Simulation summary

Within r2SCAN+rVV10 with HSE06 band edges, Cu2CdSnS4(103) [I-42m] covered by Pd7Se4(100) [P21212] (remark: this method failed a lab check: a barrier's change between two metals on one substrate) is found to have an electron barrier of 0.42 eV and a hole barrier of 0.65 eV.
Within r2SCAN+rVV10 with HSE06 band edges, a VS2 contact to 1L SnS2 (remark: this method failed a lab check: a barrier's change between two contacts, against spectra) is found to have an electron barrier of 0.623 eV and a hole barrier of 1.841 eV.
Within r2SCAN+rVV10 with HSE06 band edges, TiPtGe(100) [F-43m] covered by Al(100) [Fm-3m] (remark: this method failed a lab check: a barrier's change between two metals on one substrate) is found to have an electron barrier of 0.92 eV and a hole barrier of 0.59 eV.
Within r2SCAN with hybrid band edges, a film of a-Ta2O5 on 1L WS2 (remark: a learned potential made the glass; this method failed its lab check) is found to have an electron barrier of 0.721 eV and a hole barrier of 2.868 eV.